First-principles data

Q: What does PBEsol + Boltzmann transport with a constant mean free path give for tetragonal CuZrSi2 [P4/nmm, no. 129] (r2SCAN structure) (remark: the same calculation in r2SCAN missed its lab check)?
A: The low-field ordinary Hall constant at 295 K for a field applied along the a direction (positive if hole-like) is 6.46 ×10⁻¹⁰ m³/C, the weak-field ordinary Hall constant at 295 K for a c-axis field (positive if hole-like) is 1.52 ×10⁻¹⁰ m³/C and the direction-averaged ordinary low-field Hall coefficient RH at 295 K (negative for electrons) is 4.81 ×10⁻¹⁰ m³/C.

Q: What does r2SCAN with spin–orbit coupling + Boltzmann transport with a constant mean free path give for tetragonal pentatungsten trisilicide [I4/mcm, no. 140] (r2SCAN structure) (remark: the same calculation in r2SCAN missed its lab check; a component's sign depends on the scattering that is assumed)?
A: The low-field ordinary Hall constant at 295 K for a field applied along the a direction (positive if hole-like) is -4.34 ×10⁻¹⁰ m³/C, the weak-field ordinary Hall constant at 295 K for a c-axis field (positive if hole-like) is -0.372 ×10⁻¹⁰ m³/C and the direction-averaged ordinary low-field Hall coefficient RH at 295 K (negative for electrons) is -3.02 ×10⁻¹⁰ m³/C.

Q: What does r2SCAN + Boltzmann transport with a constant mean free path give for orthorhombic SnPtCa [Pnma, no. 62] (r2SCAN structure, axes b < a < c) (remark: this method missed its lab check; the mean Hall coefficient's sign depends on the scattering that is assumed; the bands' parts of the mean Hall coefficient nearly cancel, so unequal scattering could change even its sign)?
A: The low-field ordinary Hall constant at 295 K for a field applied along the a direction (positive if hole-like) is 2.45 ×10⁻¹⁰ m³/C, the weak-field ordinary Hall coefficient at 295 K with the magnetic field along the b axis is -2.30 ×10⁻¹⁰ m³/C, the weak-field ordinary Hall constant at 295 K for a c-axis field (positive if hole-like) is -4.03 ×10⁻¹⁰ m³/C and the direction-averaged ordinary low-field Hall coefficient RH at 295 K (negative for electrons) is -1.29 ×10⁻¹⁰ m³/C.

Task: estimate the PBEsol + Boltzmann transport with a constant mean free path result for cubic Ir4Ca3Ge4 [I-43m, no. 217] (r2SCAN structure) (remark: the same calculation in r2SCAN missed its lab check).
Answer: low-field Hall coefficient R0 at T = 295 K -2.34 ×10⁻¹⁰ m³/C